Task: estimate the vdW-DF-C09 result for a Li_{i}^{0} center in cubic Mg2Ge (Mg-rich limit, 24-atom supercell).
Answer: formation energy 0.1 eV

Q: What does r2SCAN meta-GGA give for a Cu_{i}^{0} center in Si5C4Ge (Cm) (30-atom supercell, referenced to the pure elements)?
A: The formation energy is 3.8 eV.

Task: estimate the MACE-MPA-0 (machine-learned potential) result for a neutral Cu-on-Al antisite in Cu2InAlO4 (R-3m) (32-atom cell, from the pure elements).
Answer: formation energy 5.7 eV

Task: estimate the r2SCAN+rVV10 result for an Al_{In}^{0} center in ScInAl2N4 (P2/m) (32-atom supercell, referenced to the pure elements) (remark: doubtful: it includes the strain energy of another functional's geometry).
Answer: formation energy -2.7 eV